Task: estimate the harmonic transition-state theory on r2SCAN+rVV10//rev-vdW-DF2 result for the loss of one H atom from adsorbed SiHCH3 to the Cu(111) surface, leaving SiCH3* and H* (remark: the same calculation in rev-vdW-DF2 missed its lab check on barriers).
Answer: log₁₀ of the forward rate constant kf (s⁻¹) at 200 °C 11.5, log₁₀ of the forward rate constant kf (s⁻¹) at 300 °C 11.8, log₁₀ of the forward rate constant kf (s⁻¹) at 400 °C 12.1 and log10 of the backward rate constant in site⁻¹ s⁻¹ at 300 °C and unit coverages 10.3

Q: What does harmonic transition-state theory on r2SCAN+rVV10//rev-vdW-DF2 give for dissociation of adsorbed cyclo[CH2CH2CH2CH2CH] into cyclo[CH2CH2CH2CHCH]* and H* on Mo(321) (remark: the same calculation in rev-vdW-DF2 missed its lab check on barriers)?
A: The log₁₀ of the forward rate constant kf (s⁻¹) at 200 °C is 12.4, the log₁₀ of the forward rate constant kf (s⁻¹) at 300 °C is 12.5, the log₁₀ of the forward rate constant kf (s⁻¹) at 400 °C is 12.6 and the log10 of the backward rate constant in site⁻¹ s⁻¹ at 300 °C and unit coverages is 7.0.

Q: What does harmonic transition-state theory on rev-vdW-DF2 give for SiI3CH3* → SiI2CH3* + I* on the Si-terminated (10-11) surface of hexagonal MoSi2 (remark: this method missed its lab check on barriers; the surface itself rearranges)?
A: The log₁₀ of the forward rate constant kf (s⁻¹) at 200 °C is 9.4, the log₁₀ of the forward rate constant kf (s⁻¹) at 300 °C is 9.9, the log₁₀ of the forward rate constant kf (s⁻¹) at 400 °C is 10.3, the log10 of the backward rate constant in site⁻¹ s⁻¹ at 300 °C and unit coverages is -1.4 and the log₁₀ of the surface reaction probability per collision from the gas phase at 300 °C is -1.7.

Q: What does harmonic transition-state theory on rev-vdW-DF2 give for scission of surface-bound W(CO)5 into surface-bound W(CO)4 and CO on W(110) (remark: this method missed its lab check on barriers)?
A: The log₁₀ of the forward rate constant kf (s⁻¹) at 200 °C is 10.4, the log₁₀ of the forward rate constant kf (s⁻¹) at 300 °C is 10.8, the log₁₀ of the forward rate constant kf (s⁻¹) at 400 °C is 11.0 and the log10 of the backward rate constant in site⁻¹ s⁻¹ at 300 °C and unit coverages is 10.1.

Q: What does harmonic transition-state theory on r2SCAN+rVV10//rev-vdW-DF2 give for the reaction Ru(chd)(CO)2* → Ru(chd)(CO)* + CO* on Ru(10-11) (chd: 1,3-cyclohexadiene) (remark: the same calculation in rev-vdW-DF2 missed its lab check on barriers; no saddle was found on the path)?
A: The log₁₀ of the forward rate constant kf (s⁻¹) at 200 °C is 11.4, the log₁₀ of the forward rate constant kf (s⁻¹) at 300 °C is 12.0, the log₁₀ of the forward rate constant kf (s⁻¹) at 400 °C is 12.4 and the log10 of the backward rate constant in site⁻¹ s⁻¹ at 300 °C and unit coverages is 4.7.

Task: estimate the harmonic transition-state theory on rev-vdW-DF2 result for the reaction Ir(MeCp)(cod)* → Ir(cyclo[C(CH2)CHCHCHCH])(cod)* + H* on Ir(111) (cod: 1,5-cyclooctadiene) (remark: this method missed its lab check on barriers).
Answer: log₁₀ of the forward rate constant kf (s⁻¹) at 200 °C 6.8, log₁₀ of the forward rate constant kf (s⁻¹) at 300 °C 7.9, log₁₀ of the forward rate constant kf (s⁻¹) at 400 °C 8.7, log10 of the backward rate constant in site⁻¹ s⁻¹ at 300 °C and unit coverages -15.8 and log₁₀ of the surface reaction probability per collision from the gas phase at 300 °C 0.0

Q: What does harmonic transition-state theory on optB88-vdW//rev-vdW-DF2 give for loss of one H atom from adsorbed SiH2Br2 to the surface, forming SiHBr2* and H*, on Si-terminated TiSi2 (C54) (111) (remark: the same calculation in rev-vdW-DF2 missed its lab check on barriers; no saddle, as the path falls straight to the products)?
A: The log₁₀ of the forward rate constant kf (s⁻¹) at 200 °C is 12.4, the log₁₀ of the forward rate constant kf (s⁻¹) at 300 °C is 12.4, the log₁₀ of the forward rate constant kf (s⁻¹) at 400 °C is 12.4, the log10 of the backward rate constant in site⁻¹ s⁻¹ at 300 °C and unit coverages is 7.6 and the log₁₀ of the surface reaction probability per collision from the gas phase at 300 °C is -0.1.

Task: estimate the harmonic transition-state theory on r2SCAN+rVV10//rev-vdW-DF2 result for H loss from adsorbed Mo(NH3)(CO) to give Mo(NH2)(CO)* and H* on β-Mo2N(001) with Mo/N termination (remark: the same calculation in rev-vdW-DF2 missed its lab check on barriers).
Answer: log₁₀ of the forward rate constant kf (s⁻¹) at 200 °C 2.3, log₁₀ of the forward rate constant kf (s⁻¹) at 300 °C 3.9, log₁₀ of the forward rate constant kf (s⁻¹) at 400 °C 5.1 and log10 of the backward rate constant in site⁻¹ s⁻¹ at 300 °C and unit coverages -3.9

Q: What does harmonic transition-state theory on r2SCAN+rVV10//rev-vdW-DF2 give for the reaction Co(CO)3* → Co(CO)2* + CO* on Co/Si-terminated CoSi2(110) (remark: the same calculation in rev-vdW-DF2 missed its lab check on barriers)?
A: The log₁₀ of the forward rate constant kf (s⁻¹) at 200 °C is 8.4, the log₁₀ of the forward rate constant kf (s⁻¹) at 300 °C is 9.2, the log₁₀ of the forward rate constant kf (s⁻¹) at 400 °C is 9.8 and the log10 of the backward rate constant in site⁻¹ s⁻¹ at 300 °C and unit coverages is 6.1.

Q: What does harmonic transition-state theory on rev-vdW-DF2 give for the reaction Rh(EtCp)* + H* → Rh* + EtCpH* on Rh(211) (EtCpH: 1-ethylcyclopentadiene) (remark: this method missed its lab check on barriers; the saddle is only one stage's, and another may be higher; DFT didn't follow the whole path; the saddle is mainly another motion than the bond's breaking)?
A: The log10 of the forward rate constant in s⁻¹ at 200 °C, per site at unit coverages is -0.6, the log10 of the forward rate constant in s⁻¹ at 300 °C, per site at unit coverages is 1.6, the log10 of the forward rate constant in s⁻¹ at 400 °C, per site at unit coverages is 3.1 and the log10 of the backward rate constant in site⁻¹ s⁻¹ at 300 °C and unit coverages is 6.5.

Task: estimate the harmonic transition-state theory on r2SCAN+rVV10//rev-vdW-DF2 result for the reaction SiI* + H* → HI* + Si* on Si-terminated Mo3Si(110) (remark: the same calculation in rev-vdW-DF2 missed its lab check on barriers; the path may rise further; only an estimate, as no saddle converged).
Answer: log10 of the forward rate constant in s⁻¹ at 200 °C, per site at unit coverages -3.2, log10 of the forward rate constant in s⁻¹ at 300 °C, per site at unit coverages -0.2, log10 of the forward rate constant in s⁻¹ at 400 °C, per site at unit coverages 1.9 and log10 of the backward rate constant in site⁻¹ s⁻¹ at 300 °C and unit coverages 4.7

Task: estimate the harmonic transition-state theory on rev-vdW-DF2 result for the reaction CH3N(CH3)CH2CN(CH3)CH3* → CH3N(CH2)CH2CN(CH3)CH3* + H* on Ni(111) (remark: this method missed its lab check on barriers).
Answer: log₁₀ of the forward rate constant kf (s⁻¹) at 200 °C 6.4, log₁₀ of the forward rate constant kf (s⁻¹) at 300 °C 7.5, log₁₀ of the forward rate constant kf (s⁻¹) at 400 °C 8.3 and log10 of the backward rate constant in site⁻¹ s⁻¹ at 300 °C and unit coverages 5.6